DFT results

HISS predicts that TaCo2 (Fd-3m) has a calculated E$_{g}$ of 0.00 eV.
HSE06 gives C$_{6}$H$_{8}$Cl$_{2}$N$_{2}$Ni (P2/c) (external pressure of 3 GPa) a calculated E$_{g}$ of 3.58 eV.
PBEsol gives La$_{2}$S$_{2}$HF (Pmma) a calculated E$_{g}$ of 1.90 eV.
HISS predicts that Zr$_{3}$Se (Cmcm) (lattice fixed to that of Ti$_{3}$Se) has a calculated E$_{g}$ of 0.00 eV.
HISS gives Zr$_{2}$NiGeSi (C2/m) (+2.4% biaxial strain in (001), no Poisson relaxation) a calculated E$_{g}$ of 0.00 eV.
r2SCAN+SOC gives Zr$_{2}$Ti$_{2}$Ru$_{3}$N$_{7}$ (R3m) (-1% (0001) biaxial strain) a calculated E$_{g}$ of 0.00 eV.
r2SCAN gives SrIr$_{2}$P$_{2}$ (I4/mmm) ([110] axis strained uniaxially by +1.5%) a calculated E$_{g}$ of 0.00 eV.
B1WC gives Ba3As2Sb (P-62m) (-3.6% biaxial strain in the (10-10) plane) a calculated E$_{g}$ of 0.94 eV.
PBEsol predicts that CrGa3 (I4/mmm) (on the lattice of CrAl3) has a calculated E$_{g}$ of 0.00 eV.
r2SCAN predicts that Rb2Sb2TeSe3 (P1) has a calculated E$_{g}$ of 1.54 eV.
PBEsol+DMFT gives ZrNbCr$_{2}$Ge$_{2}$ (P4mm) a calculated E$_{g}$ of 0.00 eV.
r2SCAN0 gives rhombohedral BiFeO3 (R3c) a calculated E$_{g}$ of 4.78 eV.
HSE06 predicts that CdAsP (C2) has a calculated E$_{g}$ of 0.00 eV.
GW (G₀W₀@r2SCAN) gives BiN2F5 (Immm) (+3% biaxial strain in the (100) plane, other dimensions held) a calculated E$_{g}$ of 6.75 eV.
HSE06 gives gahnite (ZnAl$_{2}$O$_{4}$) a calculated E$_{g}$ of 5.95 eV.
M06-HF gives NiSiS (Pca21) a calculated E$_{g}$ of 5.32 eV.
HLE16 gives LiAg2TaSe4 (C2) a calculated E$_{g}$ of 0.00 eV.
HSE03 gives Al2ScInN4 (P3m1) (same cell size and shape as InGaAl2N4) a calculated E$_{g}$ of 2.61 eV.
HSE06 gives Sr$_{3}$MoO$_{6}$ (C2/m) a calculated E$_{g}$ of 3.59 eV.
evGW0@r2SCAN predicts that BaCaSc4O8 (F-43m) has a calculated E$_{g}$ of 5.86 eV.
PBEsol predicts that CsS3Cl (R3m) has a calculated E$_{g}$ of 1.71 eV.
PBEsol gives MgZnGa (I4mm) a calculated E$_{g}$ of 0.00 eV.
LAK gives Hf$_{2}$TaS$_{2}$Se$_{4}$ (P3m1) ([0001] axis strained uniaxially by +1.6%) a calculated E$_{g}$ of 0.00 eV.
LDA gives HfZnMn (I4mm) a calculated E$_{g}$ of 0.00 eV.